First-principles data

When tetragonal MoNiSr2O6 (No. 87) is calculated with r2SCAN+U, the particle elongation (Gibbs–Wulff construction) is 1.05, the Wulff shape flatness is 1, the weighted surface energy of the Wulff shape is 1.17 J m-2 and the energy of formation of a 5 nm nanocrystal is -2.382 eV atom⁻¹.

We ran r2SCAN+rVV10 on orthorhombic NbPSe (No. 71) and found that its particle elongation (Gibbs–Wulff construction) is 1.15, its Wulff shape flatness is 1.71, its largest {hkl} Wulff area fraction is 61 %, its weighted surface energy of the Wulff shape is 0.81 J m-2, its energy of formation of a 5 nm nanocrystal is -0.731 eV atom⁻¹ and its ECS sphericity is 0.83.

When monoclinic Sc2GeO5 (No. 15) is calculated with r²SCAN, the particle elongation (Gibbs–Wulff construction) is 1.07, the Wulff shape flatness is 1.09, the largest {hkl} Wulff area fraction is 30 %, the weighted surface energy of the Wulff shape is 1.21 J m-2, the energy of formation of a 5 nm nanocrystal is -2.994 eV atom⁻¹ and the ECS sphericity is 0.92.

We ran r2SCAN+rVV10 on Sc4Te5Se (C2/m) and found that its particle elongation (Gibbs–Wulff construction) is 1.15, its Wulff shape flatness is 1.05, its largest {hkl} Wulff area fraction is 30 %, its weighted surface energy of the Wulff shape is 0.47 J m-2, its energy of formation of a 5 nm nanocrystal is -1.330 eV atom⁻¹ and its ECS sphericity is 0.90.

When monoclinic Cd2Ca3As4 (No. 12) is calculated with r2SCAN+rVV10, the particle elongation (Gibbs–Wulff construction) is 1.06, the Wulff shape flatness is 1.13, the largest {hkl} Wulff area fraction is 22 %, the weighted surface energy of the Wulff shape is 0.81 J m-2, the energy of formation of a 5 nm nanocrystal is -0.794 eV atom⁻¹ and the ECS sphericity is 0.93.

We ran r²SCAN on face-centered cubic Pt and found that its particle elongation (Gibbs–Wulff construction) is 1, its Wulff shape flatness is 1, its weighted surface energy of the Wulff shape is 1.80 J m-2, its energy of formation of a 5 nm nanocrystal is 0.217 eV atom⁻¹ and its ECS sphericity is 0.96. Experiment gives it a mean surface energy of 2.28 J/m² (solid at melting point).

We ran r2SCAN+rVV10 on tetragonal Ba6Ti4O15 (No. 129) and found that its particle elongation (Gibbs–Wulff construction) is 1, its largest {hkl} Wulff area fraction is 56 % and its weighted surface energy of the Wulff shape is 0.82 J m-2.

When triclinic V16N17 (No. 1) is calculated with r²SCAN, the particle elongation (Gibbs–Wulff construction) is 1.08, the Wulff shape flatness is 1.03, the largest {hkl} Wulff area fraction is 9 %, the weighted surface energy of the Wulff shape is 2.77 J m-2, the energy of formation of a 5 nm nanocrystal is -1.070 eV atom⁻¹ and the ECS sphericity is 0.96.

We ran r2SCAN+rVV10 on Hf6Ge7Se7 (P2/c) and found that its particle elongation (Gibbs–Wulff construction) is 1.03, its Wulff shape flatness is 2.01, its largest {hkl} Wulff area fraction is 47 %, its weighted surface energy of the Wulff shape is 0.85 J m-2, its energy of formation of a 5 nm nanocrystal is -0.811 eV atom⁻¹ and its ECS sphericity is 0.84.

We ran r2SCAN+rVV10 on tetragonal Sn5Ni25CsTe10 (No. 123) and found that its particle elongation (Gibbs–Wulff construction) is 1, its largest {hkl} Wulff area fraction is 72 % and its weighted surface energy of the Wulff shape is 0.53 J m-2.

When NiPd5 (P4/mmm) is calculated with r²SCAN, the particle elongation (Gibbs–Wulff construction) is 1, the Wulff shape flatness is 1.04, the weighted surface energy of the Wulff shape is 1.64 J m-2, the energy of formation of a 5 nm nanocrystal is 0.175 eV atom⁻¹ and the ECS sphericity is 0.93.

When trigonal In14Ni12RbCs (No. 164) is calculated with r2SCAN+rVV10, the particle elongation (Gibbs–Wulff construction) is 1, the Wulff shape flatness is 9.72, the largest {hkl} Wulff area fraction is 84 %, the weighted surface energy of the Wulff shape is 0.29 J m-2 and the ECS sphericity is 0.44.

We ran r²SCAN on monoclinic Ti3RbN4 (No. 11) and found that its particle elongation (Gibbs–Wulff construction) is 1, its Wulff shape flatness is 5.18, its largest {hkl} Wulff area fraction is 72 %, its weighted surface energy of the Wulff shape is 0.35 J m-2, its energy of formation of a 5 nm nanocrystal is -1.431 eV atom⁻¹ and its ECS sphericity is 0.58.

When rhombohedral ScBi3S6 (No. 148) is calculated with r2SCAN+rVV10, the particle elongation (Gibbs–Wulff construction) is 1.21, the Wulff shape flatness is 1, the largest {hkl} Wulff area fraction is 50 %, the weighted surface energy of the Wulff shape is 0.45 J m-2, the energy of formation of a 5 nm nanocrystal is -0.739 eV atom⁻¹ and the ECS sphericity is 0.92.

We ran r2SCAN+rVV10 on tetragonal BiSc2O (No. 129) and found that its particle elongation (Gibbs–Wulff construction) is 1, its Wulff shape flatness is 1.34, its largest {hkl} Wulff area fraction is 32 %, its weighted surface energy of the Wulff shape is 0.95 J m-2, its energy of formation of a 5 nm nanocrystal is -1.906 eV atom⁻¹ and its ECS sphericity is 0.91.

When rhombohedral In2SbTe (No. 160) is calculated with r2SCAN+rVV10, the particle elongation (Gibbs–Wulff construction) is 1.

When CsSc16Te20 (C2/m) is calculated with r2SCAN+rVV10, the particle elongation (Gibbs–Wulff construction) is 1.07, the Wulff shape flatness is 1.2, the largest {hkl} Wulff area fraction is 33 %, the weighted surface energy of the Wulff shape is 0.65 J m-2, the energy of formation of a 5 nm nanocrystal is -1.284 eV atom⁻¹ and the ECS sphericity is 0.90.

When trigonal Ag6Ba5C32 (No. 164) is calculated with r2SCAN+rVV10, the particle elongation (Gibbs–Wulff construction) is 1, the Wulff shape flatness is 8.92, the largest {hkl} Wulff area fraction is 83 %, the weighted surface energy of the Wulff shape is 0.55 J m-2 and the ECS sphericity is 0.46.

We ran r2SCAN+rVV10 on orthorhombic Ag10Te (No. 63) and found that its particle elongation (Gibbs–Wulff construction) is 1.02, its Wulff shape flatness is 2.37, its largest {hkl} Wulff area fraction is 54 %, its weighted surface energy of the Wulff shape is 0.73 J m-2, its energy of formation of a 5 nm nanocrystal is 0.119 eV atom⁻¹ and its ECS sphericity is 0.80.

When orthorhombic Ir5FeLa4 (No. 53) is calculated with r²SCAN, the particle elongation (Gibbs–Wulff construction) is 1.01, the Wulff shape flatness is 1.16, the largest {hkl} Wulff area fraction is 17 %, the weighted surface energy of the Wulff shape is 1.29 J m-2, the energy of formation of a 5 nm nanocrystal is -0.434 eV atom⁻¹ and the ECS sphericity is 0.97.

We ran r2SCAN+rVV10 on trigonal Hf2InGeTe2 (No. 164) and found that its particle elongation (Gibbs–Wulff construction) is 1, its Wulff shape flatness is 2.4, its largest {hkl} Wulff area fraction is 49 %, its weighted surface energy of the Wulff shape is 0.50 J m-2, its energy of formation of a 5 nm nanocrystal is -0.561 eV atom⁻¹ and its ECS sphericity is 0.79.

When tetragonal InY7N7 (No. 129) is calculated with r²SCAN, the particle elongation (Gibbs–Wulff construction) is 1, the Wulff shape flatness is 7.33, the largest {hkl} Wulff area fraction is 78 %, the weighted surface energy of the Wulff shape is 0.33 J m-2, the energy of formation of a 5 nm nanocrystal is -1.712 eV atom⁻¹ and the ECS sphericity is 0.51.

When Ti3B4 (Immm) is calculated with r²SCAN, the particle elongation (Gibbs–Wulff construction) is 1.01, the Wulff shape flatness is 1.28, the weighted surface energy of the Wulff shape is 2.91 J m-2, the energy of formation of a 5 nm nanocrystal is -0.761 eV atom⁻¹ and the ECS sphericity is 0.91.

We ran r²SCAN on Zr8C2N (C2/m) (remark: with most of the surface rearranged) and found that its particle elongation (Gibbs–Wulff construction) is 1.02, its Wulff shape flatness is 1.05, its largest {hkl} Wulff area fraction is 27 %, its weighted surface energy of the Wulff shape is 1.82 J m-2, its energy of formation of a 5 nm nanocrystal is -0.429 eV atom⁻¹ and its ECS sphericity is 0.94.

When monoclinic GaSc2ZnCuO6 (No. 12) is calculated with r²SCAN, the particle elongation (Gibbs–Wulff construction) is 1.16, the Wulff shape flatness is 2.48, the largest {hkl} Wulff area fraction is 59 %, the weighted surface energy of the Wulff shape is 0.65 J m-2, the energy of formation of a 5 nm nanocrystal is -2.511 eV atom⁻¹ and the ECS sphericity is 0.74.

When monoclinic Sc16Ni4KGe4Te16 (No. 10) is calculated with r2SCAN+rVV10, the particle elongation (Gibbs–Wulff construction) is 1.01, the Wulff shape flatness is 5.49, the largest {hkl} Wulff area fraction is 75 %, the weighted surface energy of the Wulff shape is 0.37 J m-2, the energy of formation of a 5 nm nanocrystal is -1.129 eV atom⁻¹ and the ECS sphericity is 0.58.

When tetragonal Bi3O2S3 (No. 139) is calculated with r2SCAN+D4, the particle elongation (Gibbs–Wulff construction) is 1, the Wulff shape flatness is 1.89, the largest {hkl} Wulff area fraction is 47 %, the weighted surface energy of the Wulff shape is 0.43 J m-2, the energy of formation of a 5 nm nanocrystal is -0.750 eV atom⁻¹ and the ECS sphericity is 0.84.

We ran r²SCAN on Ti17O32 (C2/m) and found that its particle elongation (Gibbs–Wulff construction) is 1.15, its Wulff shape flatness is 1.21, its largest {hkl} Wulff area fraction is 40 %, its weighted surface energy of the Wulff shape is 0.83 J m-2, its energy of formation of a 5 nm nanocrystal is -3.195 eV atom⁻¹ and its ECS sphericity is 0.86.

We ran r2SCAN+rVV10 on Sc3Te3Se (I4132) and found that its particle elongation (Gibbs–Wulff construction) is 1, its Wulff shape flatness is 1, its weighted surface energy of the Wulff shape is 0.58 J m-2, its energy of formation of a 5 nm nanocrystal is -1.424 eV atom⁻¹ and its ECS sphericity is 0.92.

When hexagonal Ru9Li (No. 187) is calculated with r²SCAN, the particle elongation (Gibbs–Wulff construction) is 1, the Wulff shape flatness is 2.15, the largest {hkl} Wulff area fraction is 48 %, the weighted surface energy of the Wulff shape is 2.04 J m-2, the energy of formation of a 5 nm nanocrystal is 0.312 eV atom⁻¹ and the ECS sphericity is 0.83.

When Hg2CdSe3 (Cc) is calculated with r2SCAN+rVV10, the particle elongation (Gibbs–Wulff construction) is 1.01, the Wulff shape flatness is 1.02, the largest {hkl} Wulff area fraction is 32 %, the weighted surface energy of the Wulff shape is 0.36 J m-2, the energy of formation of a 5 nm nanocrystal is -0.305 eV atom⁻¹ and the ECS sphericity is 0.91.

When C14 Mg2Ho is calculated with r²SCAN, the particle elongation (Gibbs–Wulff construction) is 1.03, the Wulff shape flatness is 1, the largest {hkl} Wulff area fraction is 31 %, the weighted surface energy of the Wulff shape is 1.00 J m-2, the ECS sphericity is 0.98 and the relative area of the {0001} form in the equilibrium morphology is 4 %.